First-principles data

r2SCAN gives KC2HO2N10·H2O (space group P21/c) a density of 1.87 g/cm³, an energy above competing phases of 468 meV/atom and a cohesive energy of 4.29 eV/atom. r2SCAN gives Hf2Ta6N9 (space group P-6m2, No. 187) a density of 13.12 g/cm³, a cohesive energy of 7.30 eV/atom and a states at Fermi level of 0.121 per eV per atom. r2SCAN predicts that KPd4Se2F4 (space group P-42m, No. 111) has a density of 5.65 g/cm³, an energy above competing phases of 52 meV/atom, a cohesive energy of 3.61 eV/atom and a states at Fermi level of 0.36 per eV per atom. r2SCAN predicts that CdSnO3 (space group Pnma, No. 62) has a density of 7.65 g/cm³, an energy above competing phases of 9 meV/atom and a cohesive energy of 4.21 eV/atom. Measurements on CdSnO3 (Pnma) find a density of 7.615 g/cm³ (perovskite type, X-ray cell volume). r2SCAN gives Ca8Al3 (space group P1, No. 1) a density of 1.89 g/cm³, a cohesive energy of 2.68 eV/atom and a states at Fermi level of 0.327 per eV per atom. optB86b-vdW predicts that ZnSnBrF3 (space group R3m) has a density of 3.60 g/cm³ and an energy above competing phases of 83 meV/atom. r2SCAN gives TaCo5 (space group Pmmn, No. 59) a density of 11.17 g/cm³, an energy above competing phases of 94 meV/atom, a cohesive energy of 5.24 eV/atom and a states at Fermi level of 0.68 per eV per atom. r2SCAN predicts that Na2Mg2Zr6Al2N3 (space group P-3m1, No. 164) has a density of 4.26 g/cm³, an energy above competing phases of 78 meV/atom, a cohesive energy of 4.97 eV/atom and a states at Fermi level of 0.34 per eV per atom. r2SCAN predicts that CoNiBeSi (space group P21) has a density of 6.41 g/cm³, an energy above competing phases of 104 meV/atom, a cohesive energy of 4.87 eV/atom and a states at Fermi level of 0.18 per eV per atom. r2SCAN+rVV10 predicts that Li4CuGa2SbS8 (space group Pmn21) has a density of 3.15 g/cm³, an energy above competing phases of 17 meV/atom and a cohesive energy of 3.72 eV/atom. r2SCAN predicts that NaSr3BiSe2 (space group C2, No. 5) has a density of 4.84 g/cm³ and a cohesive energy of 3.57 eV/atom. r2SCAN gives Si7C3O2N4 (space group Cmc21) a density of 3.07 g/cm³, an energy above competing phases of 103 meV/atom and a cohesive energy of 6.18 eV/atom. r2SCAN+rVV10 gives Sr16Te15 (space group Im-3m, No. 229) (no spin) a density of 4.68 g/cm³ and a cohesive energy of 4.17 eV/atom. r2SCAN gives Nb4V2Re2H (space group Imm2, No. 44) (no spin) a density of 10.74 g/cm³, a cohesive energy of 5.95 eV/atom and a states at Fermi level of 0.571 per eV per atom. r2SCAN gives LuRhAl (space group Pnma) a density of 9.27 g/cm³, an energy above competing phases of -40 meV/atom, a cohesive energy of 5.42 eV/atom and a states at Fermi level of 0.49 per eV per atom. r2SCANh gives CaGa25SnAs27 (space group R3m, No. 160) a density of 5.20 g/cm³ and an energy above competing phases of 41 meV/atom.